Computed values

EV93 run on ICl (Cm, no. 8), neutral vacant Cl site (VCl) (1-fold site), cell size N_atoms = 32 finished: total spin magnetic moment of the cell = 1 μB, max. atomic spin moment ms = 0.270 μB
DFT-r2SCAN run on Cs2AgNbS4 (P-1, no. 2), Pb replacing Ag (PbAg), substituted fraction x = 1/4 finished: total spin magnetic moment of the cell = 1 μB, max. atomic spin moment ms = 0.254 μB
DFT-r2SCAN run on Na3InP2O8 (C2/m), Si substituting for P, 1 in 8 finished: total spin magnetic moment of the cell = 1 μB, max. atomic spin moment ms = 0.583 μB
DFT (LDA) run on β-SeO2, vanadium replacing Se (site 2 of 2), substituted fraction x = 1/8 finished: total spin magnetic moment of the cell = 0.999 μB, max. atomic spin moment ms = 0.949 μB
DFT-r2SCAN run on Cs2Au2SnS4 (C2/c, no. 15), Ga replacing Sn (GaSn), substituted fraction x = 1/4 finished: total spin magnetic moment of the cell = 1 μB, max. atomic spin moment ms = 0.300 μB
r²SCAN+rVV10 run on Bi2Ge3O9 (P63/m, no. 176), W replacing Bi (WBi), substituted fraction x = 1/4 finished: total spin magnetic moment of the cell = 3 μB, max. atomic spin moment ms = 1.519 μB
r²SCAN+rVV10 run on α-CuInSe2, W replacing In (WIn), substituted fraction x = 1/10 finished: total spin magnetic moment of the cell = 1.074 μB, max. atomic spin moment ms = 0.685 μB
TM run on Cu2MnSiSe4 (Pmn21), Ga substituting for Si, 1 in 4 finished: total spin magnetic moment of the cell = 19 μB, max. atomic spin moment ms = 4.240 μB
rVV10 run on GaS (R-3m), Co substituting for S, 1 in 14 finished: total spin magnetic moment of the cell = 1 μB, max. atomic spin moment ms = 1.196 μB
DFT-r2SCAN run on BaNb2O6 (Pbam, no. 55), Pb replacing Nb (PbNb), 25% Pb-doped (remark: doubtful) finished: total spin magnetic moment of the cell = 1 μB
DFT (LDA) run on Cr2Si2O7 (C2/m), neutral Si vacancy, 33-atom cell (remark: not the ground state) finished: total spin magnetic moment of the cell = 14 μB, max. atomic spin moment ms = 2.634 μB
HISS run on CmSe2 (P4/nmm, no. 129), Te replacing Se (TeSe) (8-fold site), substituted fraction x = 1/16 finished: total spin magnetic moment of the cell = 55.98 μB, max. atomic spin moment ms = 6.862 μB
DFT-PBEsol run on Sn3PtS3Se5 (P3m1, no. 156), Bi replacing Pt (BiPt), substituted fraction x = 1/4 (remark: doubtful) finished: total spin magnetic moment of the cell = 0.000 μB, max. atomic spin moment ms = 0.000 μB
DFT-r2SCAN run on Y2VPO8 (I-4m2, no. 119), Ge replacing P (Ge_P), substituted fraction x = 1/4 finished: total spin magnetic moment of the cell = 1 μB, max. atomic spin moment ms = 0.151 μB
rev-vdW-DF2 run on InTeI (C2/m), neutral Te-on-I antisite, 36-atom cell finished: total spin magnetic moment of the cell = 1.006 μB, max. atomic spin moment ms = 0.389 μB
r²SCAN+rVV10 run on monoclinic YNbO4, Cd replacing Nb (CdNb), substituted fraction x = 1/4 finished: total spin magnetic moment of the cell = 3 μB, max. atomic spin moment ms = 0.519 μB
TM run on cubic BaZrO3, W replacing Zr (WZr), substituted fraction x = 1/8 finished: total spin magnetic moment of the cell = 2 μB, max. atomic spin moment ms = 1.189 μB
rMS-RPBEl run on BaMoO4 (C2/c, no. 15), Ca replacing Mo (CaMo), substituted fraction x = 1/4 finished: total spin magnetic moment of the cell = 4 μB, max. atomic spin moment ms = 0.738 μB
DFT-PBEsol run on half-Heusler TiPtGe, Mo replacing Ge (MoGe), 12.5% Mo-doped finished: total spin magnetic moment of the cell = 2 μB, max. atomic spin moment ms = 0.921 μB
DFT-PBEsol run on Sc2ZnO4 (R3m, no. 160), Ti replacing Sc (TiSc) (4-fold site), substituted fraction x = 1/8 finished: total spin magnetic moment of the cell = 1 μB, max. atomic spin moment ms = 0.592 μB
r²SCAN+rVV10 run on AsOF (Cc, no. 9), Ni replacing As (NiAs), substituted fraction x = 1/12 finished: total spin magnetic moment of the cell = 3 μB, max. atomic spin moment ms = 1.971 μB
DFT-PBEsol run on Na2SrO2 (P-3m1), La substituting for Sr, 1 in 6 (remark: doubtful) finished: total spin magnetic moment of the cell = 0.312 μB, max. atomic spin moment ms = 0.004 μB
DFT-r2SCAN run on Ca4Al6O13 (I-43m, no. 217), Ni replacing Al (NiAl), substituted fraction x = 1/12 finished: total spin magnetic moment of the cell = 3 μB, max. atomic spin moment ms = 1.973 μB
DFT-r2SCAN run on YSeF (P21/m), P substituting for Se (site 1 of 4), 6.25% P finished: total spin magnetic moment of the cell = 1 μB, max. atomic spin moment ms = 0.557 μB